Calculated properties

R3m InGaZnO4 with Zr substituted for 4% of the In atoms (4.9×10²⁰ cm⁻³), ordered uncharged dopants in a crystal with separate gallium and zinc layers, r2SCAN-optimized lattice of the undoped material, spin-orbit effects ignored / TASK on r2SCAN geometries (remark: the same calculation in HSE06 missed its lab check) / BM shift (undoped host, RBA, same electron density n) 0.721 eV / optical effective mass of the undoped host in the rigid-band approximation at the same electron concentration 0.369 m_e / unscreened free-carrier plasma energy from rigid filling of the undoped host's conduction bands to the same electron concentration 1.35 eV
aqueous [Sc(C2HO4)(H2O)5]²⁺, distorted pentagonal bipyramidal, singlet, ligand bound by 2 carboxyl O, protonated at carboxyl O; ligand, in any protonation state: oxalate / ωB97M-V/SMD//B3LYP-D4 with no outer waters / min. WBI, Sc–O(ligand carboxyl) 0.30 / WBI_max for Sc–O(carboxyl) 0.43 / minimum scandium–water Wiberg bond index 0.33 / max. WBI(Sc–OH2) 0.38
alpha-quartz SiO2 in P3221, S on O's site next to a vacancy of Si, charge +1, spin 1/2, about C1 symmetry, nucleus: S with 2 O at 1.57 to 1.59 Å, part of the defect and with the most spin / r2SCAN on HSE06 geometries (remark: this charge is never the stable one) / local spin population from Voronoi analysis 0.534 electrons
amorphous HfO2 bearing 6.7 OH groups per square nanometer, surface O atom (bonded to H and 2 Hf, and to Zr of the adsorbate; 1.1 Å below the adsorbate-free surface's top heavy atom) beside the adsorbed product of the step O-H* + Zr(NMe2)4 → O-Zr(NMe2)3* + HNMe2, surface coverage 0.84 nm⁻² / HSE06 ΔSCF on r2SCAN+rVV10 geometries (remark: its lab check passed, but had no case like this; one small patch, and a learned potential made the glass; the product may have lower forms) / EB(O 1s) (adsorbate-free surface E_vac = 0, calibrated to one experimental line) 536.86 eV / oxygen 1s core-electron binding energy shift (ΔCEBE) from the same level in the substrate 2.51 eV
amorphous In-Ga-Zn oxide (In:Ga:Zn = 1:4:1), In atom (bonded to 5 O at 2.01 to 2.19 Å), defect-free, quenched sample 3 / r2SCAN meta-GGA (remark: such values missed their lab check, which had only other elements; a learned potential made the glass) / ¹¹⁵In NQCC (C_Q) 283 MHz / η (EFG) 0.72
hydroxylated α-Al2O3(0001) termination with 15.3 μ-OH/nm², N atom (in C9H24N3Zr; bonded to 2 C and Zr; accepting an H bond from O; one of 3 alike) of the adsorbed product of the step O-H* + Zr(NEtMe)4 → O-Zr(NEtMe)3* + HNEtMe, surface coverage 0.73 nm⁻² / PBEsol ΔSCF on r2SCAN+rVV10 geometries (remark: its lab check passed, but had no case like this; the product may have lower forms) / EB(N 1s) (adsorbate-free surface E_vac = 0, calibrated to one experimental line) 401.45 eV
gaseous BMe2(hfac), name: (hexafluoroacetylacetonato)dimethylborane / ωB97M-V without VV10//ωB97X-D3(BJ) / μ 1.68 D
Ir_i in amorphous Ta3N5, q = -1 e, Fermi level in mid-gap, arithmetic mean over the global-minimum sites of the cells / r2SCAN+rVV10 on r2SCAN geometries (remark: not checked against measurements; a learned potential made the glass; charge or spin leaves the guest in some cells) / solution energy with bulk iridium as the reference state 1.20 eV / solution energy relative to a free Ir atom -6.38 eV
SiO2 glass with six Si atoms per OH group (represented by Si36O75H6), reaction Si-O + HBr → Si-Br + H-O of one molecule with one Si-O bond, for one representative 1.61 Å Si–O bond, attacked Si coordinated by 4 O, leaving O by 2 Si, Si–O–Si angle 156° / r2SCAN+rVV10 (remark: this method missed its lab check on reaction energies; the glass is a bond-switching model) / reaction free energy (25 °C, 1 bar of each gas) 1.60 eV / reaction free energy (400 °C, 1 bar of each gas) 2.15 eV / reaction free energy (900 °C, 1 bar of each gas) 2.85 eV
adsorbed SiH3(NiPr2) on the Si0.5Ge0.5(100)-2×1 surface with singly Cl-terminated dimers (one Cl per dimer atom), non-dissociative adsorption, θ = 0.82 nm⁻² / RPBE-D3//r2SCAN+rVV10 (remark: not checked against measurements; one random arrangement of the alloy; at best metastable, as a reacted form is lower in r2SCAN+rVV10) / adsorption energy E_ads (negative = exothermic) -0.39 eV
β-phase Si3N4 (0001) surface with areal densities of 6.0 NH2/nm² and 6.0 NH/nm², band of the scissor of NH2 bonded to Hf and Si (one mode per cell) at the reacting site after the step N-Hf(NH2)(NEtMe)2* + NH3 → N-Hf(NH2)2(NEtMe)* + HNEtMe (earlier: Hf(NEtMe)4 binds at N-H and loses NEtMe as HNEtMe, then NH3 replaces the grafted group's NEtMe with NH2, releasing HNEtMe), cell area 1.5 nm² / rev-vdW-DF2 (remark: not checked against measurements; the product may have lower forms) / out-of-plane IR intensity per cell 3.6 km/mol
CH3 on (211)-oriented rhodium with a preadsorbed MeCp density of 1.7 × 10¹⁴ cm⁻², surface cell area 1.78 nm² / rev-vdW-DF2 (remark: this method missed its lab check on clean surfaces; the layer has a lower arrangement that the search missed) / E_ads (negative if bound) -2.45 eV
hexagonal gallium nitride, substitutional tungsten on the gallium site, 1 × 10^20 defects per cm^3, each with charge +1 and 2 unpaired electrons, no scattering by free carriers, mean over crystal directions / r2SCAN + T-matrix and Boltzmann transport (remark: this method missed its lab check on dopants that give free carriers; the defect's scattering is probably a little low; leaves out scattering by the defect's spin or reorientation) / phonon thermal conductivity at 300 K with defect-induced force-constant changes but no mass difference 158 W/mK
monoclinic ZrO2 in P21/c, La on Zr's site next to Nb on Zr's site, charge -1, spin 1/2, about C1 symmetry, nucleus: Zr with 7 O at 2.06 to 2.27 Å, 3.4 Å from the atom with the most spin / HSE06 hybrid DFT (remark: not checked against measurements) / e²qQ/h (⁹¹Zr) -23.7 MHz / quadrupole asymmetry parameter 0.10
W(CO)3* dissociation into W(CO)2* and CO* on W(110) / r2SCAN+rVV10//rev-vdW-DF2 (remark: this method puts whole depositions too far uphill) / reaction energy at infinite separation of the adsorbed species -0.17 eV
the aqueous cleavage of the Si-N bond of SiF3-NHSiH3 (a cluster model of silicon nitride) by water, 1 further explicit water, in pure water, associative path / ωB97M-V/SMD//B3LYP-D4 (remark: this method missed its lab check; no saddle was found, so a constrained structure stands in for it) / electronic energy of the silicon–nitrogen bond cleavage transition state (TS3) referenced to the infinitely separated reactants -43.8 kJ/mol
amorphous 2:1:2 indium-gallium-zinc oxide, H atom (neighbours Zn at 1.62 Å (which has 3 O), Zn at 1.66 Å (3 O); nearest O at 2.46 and 2.78 Å) at an O vacancy holding two H (charge 0; as two H on metals; the missing O was bonded to 2 In and 1 Zn; nearest metals Zn at 2.0 Å, In at 2.1 Å, Zn at 2.9 Å, In at 3.1 Å and Zn at 3.4 Å) / r2SCAN meta-GGA (remark: such values missed their lab check, which had only other elements; a learned potential made the glass; includes a lasting rearrangement of the glass) / ²H quadrupole coupling C_Q (eQV_zz/h) 0.058 MHz / η (EFG) 0.77
WSi2 in I4/mmm, Sc migration by the vacancy mechanism, on W's site, paired with a vacancy of W, rich limits set by the pure elements or spontaneous vacancies, ignoring other compounds / RPBE on r2SCAN geometries (remark: the same calculation in r2SCAN missed its lab check; may not be converged with the cell's size; an upper bound; diffusion in real samples may be far faster) / W-rich activation energy for diffusion via equilibrium vacancies 9.10 eV / Si-rich activation energy for diffusion via equilibrium vacancies 8.19 eV
the aqueous cleavage of the Si-Si bond of SiF3-SiH2SiH3 (a cluster model of silicon) by HF, 3 further explicit waters, etchant at 1 mol/L, associative path / ωB97M-V/SMD//B3LYP-D4 (remark: this method missed its lab check; B3LYP-D4 and ωB97M-V disagree, so the saddle may be misplaced) / gas-phase electronic contribution to ΔG‡ at 25 °C 81.4 kJ/mol / implicit-solvent correction to the activation free energy at 25 °C -34.8 kJ/mol / ZPE part of the Gibbs barrier (25 °C) -0.4 kJ/mol / thermal enthalpy contribution to the Gibbs free energy of activation at 25 °C 3.2 kJ/mol / entropic barrier −TΔS‡ at 25 °C 42.9 kJ/mol
cluster of 2 rhodium atoms on an octahedrally coordinated (1T) PtSe2 monolayer, lowest-energy geometry found, no chemical reaction with the support / r2SCAN+rVV10 (remark: this method missed its lab check; rests on an intact structure that is metastable against reacting with the surface) / Eb/n relative to isolated adatoms (positive = attractive) 0.16 eV / reaction energy for cluster(N) → cluster(N−1) + isolated adatom, all adsorbed 0.32 eV
clean InAs(110), recoil ejection of As from the surface, PKA: outermost As with 3 As–In bonds to the surface, direction: outward normal, cell: 1.57 nm², temperature: 0 K / r2SCAN+rVV10 on r2SCAN geometries (remark: not checked against measurements) / single-point removal energy of neutral As with no geometry optimization 5.21 eV
O vacancy with added H and F near the interface of amorphous SiO2 on amorphous InGaZnO4, distance from interface 1 into the amorphous SiO2: 1.6 Å / TASK (remark: one site in one model; shallow levels aren't counted; includes a wider rearrangement of the stack) / thermodynamically stable charge state for all Fermi levels in the gap of amorphous InGaZnO4 2 e
Sn substituting for W in amorphous Ni55W45, site average / RPBE on r2SCAN geometries (remark: not checked against measurements; a learned potential made the glass; only 1 site gave a value) / E_sub (vs. bulk Sn and bulk W) 0.63 eV
oxygen vacancy near the a-SiO2/β-Ga2O3(-201) interface, 6.1 Å into the β-Ga2O3 from interface 1, at a site bonded to 4 Ga, Fermi level at the VBM of β-Ga2O3, against O2 molecules / HSE06 hybrid DFT (remark: one site in one model; not converged with the cell's size; not checked against measurements) / formation energy (q = +2) -1.72 eV